Calculated properties

Cd2AlTaO6 (space group P21/c, monoclinic)
functional: r²SCAN
ρ: 8.07 g cm⁻³
formation energy with respect to competing phases: 8 meV/atom
cohesive energy of the solid: 5.52 eV per atom

(102) K4Sc14S21 surface (space group C2/m, monoclinic)
functional: r²SCAN
specific surface energy: 0.49 J/m2

(0001) Zn2Ti3Nb2N4 surface (space group R-3m, rhombohedral)
functional: r²SCAN
O adsorption energy (r2SCAN): -0.65 eV
r2SCAN-calculated adsorption energy E_ads for CO: -0.61 eV
difference in adsorption energy (O minus CO) at the r2SCAN level: -0.04 eV

Hf2In2N (space group P-3m1)
functional: r²SCAN
ρ: 10.97 g cm⁻³
formation energy with respect to competing phases: 130 meV/atom
cohesive energy of the solid: 5.26 eV per atom
density of states at the Fermi level: 0.50 per eV per atom

EuAg23MgRh7F48 (space group P1, triclinic)
functional: HSE
calculated band gap Eg: 0.00 eV

K2Zn13Se14 (space group P-4m2, tetragonal)
functional: r2SCAN+rVV10
ρ: 5.05 g cm⁻³
cohesive energy of the solid: 2.98 eV per atom

Ir24Zn24B (space group Pm, monoclinic)
functional: r²SCAN
mean atomic volume: 13.8 Å³ per atom

RbScHf3N5 (space group R3m, rhombohedral)
functional: r²SCAN
calculated band gap Eg: 0.00 eV

(001) Ti3CuO surface (space group Cmcm, orthorhombic)
functional: r²SCAN
specific surface energy: 2.20 J/m2

K7NaSn8O12 (space group R32)
functional: HSE
calculated band gap Eg: 1.81 eV

Ti2Ag2Al (space group I4/mmm, tetragonal)
functional: r²SCAN
net magnetization: 0.00 μB/atom

TiGe2O6 (space group C2/c, monoclinic)
functional: HSE
calculated band gap Eg: 5.21 eV

La3Bi5O8I4Br4 (space group Cmm2, orthorhombic)
functional: r2SCAN+rVV10
ρ: 7.17 g cm⁻³
formation energy with respect to competing phases: 14 meV/atom
cohesive energy of the solid: 4.44 eV per atom

Li3TiTaSi2O10 (space group Cmme, orthorhombic)
functional: GGA-PBEsol
net magnetization: 0.00 μB/atom

ErRu2H5 (space group Cmmm)
functional: r²SCAN
remark: 4f moments left out; the magnetic order is undecided
max. atomic moment: 0.24 μB
Js: 0.15 T
absolute value of the spin polarization at EF: 31 %
energy of the lowest non-ferromagnetic order relative to the ferromagnetic state: 1 meV per magnetic atom

CaRh2Ga2 (space group I4/mmm, tetragonal)
functional: r²SCAN
incompressibility: 100 GPa